Computed values

compound  space group  system  theory  remark  B 1s core-electron binding energy shift ΔCEBE referenced to defect-free bulk (initial-state model, mean of 3 atoms at a distance of 1.5 Å from the defect centre) [eV]  B 1s core-electron binding energy shift ΔCEBE referenced to defect-free bulk (initial-state model, mean of 3 atoms at a distance of 2.9 Å from the defect centre) [eV]  B 1s core-electron binding energy shift ΔCEBE referenced to defect-free bulk (initial-state model, mean of 2 atoms at a distance of 3.3 Å from the defect centre) [eV]
h-boron nitride  P6_3/mmc, #194  carbon incorporated on the nitrogen sublattice (C_N), at the measured lattice, charge -1  r2SCAN  such values missed their lab check, which had only other elements  -2.58  -1.05  -0.58